Simulation summary

According to r2SCAN+rVV10, β-Si3N4(0001) with 6.0 NH2 and 6.0 NH per nm², after replacing 2.0 NH2 per nm² by F (1.50 nm² cell) has a number of back bonds broken in the simulation cell of 0.0.
At the LDA on rescaled PBEsol geometries level, the step along [011] on the (100) surface of TiN (space group Fm-3m) (unreconstructed, one layer high, from the vicinal (9 -1 1) surface with terraces 13.4 Å wide, lowest-energy edge termination in PBEsol at midway chemical potentials, whose least coordinated atom is N with 3 neighbours, with 0.5 more N atoms per period than the crystal and its terraces would have) (remark: the same calculation in r2SCAN+rVV10 missed its lab check) shows an E_step per period (μ halfway between the pure-element limits) of 1123 meV, a ledge energy per unit length at the centre of the chemical potential window set by the pure elements of 379.9 meV/Å, a titanium-rich step-edge formation energy per repeat (μ_Ti at its pure-element value) of 2212 meV and a nitrogen-rich step-edge formation energy per repeat (μ_N at its pure-element value) of 34 meV.
At the r2SCAN-D4//ωB97X-D3(BJ) level, dissociative electron attachment to gas-phase C3F3 yielding F⁻ and CFCCF (parent molecule: trifluoropropargyl radical) (remark: not checked against measurements; a ground state's spin is unsure) shows a 0 K thermochemical threshold energy of 1.79 eV.
At the r2SCAN+rVV10 level, (2,4-dimethylpentadienyl)(ethylcyclopentadienyl)ruthenium adsorbed on a full inhibitor layer of butylphosphonic acid (bound by BuPO3H2 → PC4H10O3* + ½ H2; 5.7 per nm²) on bare Ru(0001) (1.57 nm² cell) (remark: the reference layer relaxed to a lower form) shows a closest approach of the molecule's C to any inhibitor H atom of 2.65 angstrom, a height of the precursor Ru atom above the topmost heavy atom of the undisturbed layer of 3.0 angstrom and a Q_Bader(adsorbate) of 0.00 e.
At the HSE06 ΔSCF on r2SCAN+rVV10 geometries level, a Si atom (in Cl2HOSi; bonded to O and 2 Cl, and to O of the surface) of the adsorbed product of the step O-SiCl3* + H2O → O-SiCl2(OH)* + HCl (earlier: SiCl4 binds at O-H and loses Cl as HCl) on (101) face of alpha-cristobalite SiO2 carrying 4.9 hydroxyls per square nanometre as single silanols (surface coverage 0.61 nm⁻²) (remark: not checked against measurements; the product may have lower forms) shows a silicon 2p3/2 core-electron binding energy shift (ΔCEBE) from Si bonded to 4 Cl in gaseous SiCl4 of -1.11 eV.
According to HSE06 on r2SCAN geometries, an O atom (neighbours Zn at 1.93 Å (which has 4 O), Zn at 2.00 Å (4 O), Zn at 2.17 Å (4 O), In at 2.23 Å (4 O); 2.59 Å from the defect) at interstitial H (charge -1; as H on metal; nearest metals Zn at 1.6 Å, In at 1.9 Å, Zn at 2.7 Å, Zn at 2.8 Å and Zn at 2.8 Å) in In-Zn-O in the amorphous phase (In:Zn at. ratio 1:2) (remark: such values missed their lab check; a learned potential made the glass; the structure isn't a minimum in HSE06; usually not the lowest form at this charge) has a C_Q(¹⁷O) of 1.12 MHz and an electric field gradient asymmetry parameter of 0.69.
At the RPBE//rev-vdW-DF2 level, the reaction SiOC(CH3)(CHC(CH3)(O))* → acac* + Si* on Si-terminated MnP-type RhSi(011) (axes b < a < c) (acac: acetylacetonate) (remark: not checked against measurements) shows a ΔE_rxn (species adsorbed separately) of 0.29 eV.
According to RPBE//r2SCAN+rVV10, the reaction O-H* + SnMe(NMe2)3 → O-SnMe(NMe2)2* + HNMe2 (first ligand exchange) on hydroxylated β-Ga2O3(010), with 5.8 terminal OH and 5.8 bridging OH per nm² (1.37 nm² cell) (remark: not checked against measurements) has an E_ads of the unreacted molecule (negative = bound) of 0.21 eV, an energy change on going from the separated reactants to the separated products of 0.28 eV, an overall reaction energy at the best site found, separated reactants to separated products of 0.78 eV, a pre-desorption reaction energy, from separated reactants to adsorbed products of 0.56 eV and a ΔE_des of the gaseous product of -0.28 eV.